Computed values

At the r2SCAN+rVV10//rev-vdW-DF2 level, N* on Si-terminated tetragonal MoSi₂(112) (remark: the same calculation in rev-vdW-DF2 missed its lab check; the surface itself rearranges) shows a formation energy referenced to gas-phase NH₃ and H₂ of -0.03 eV.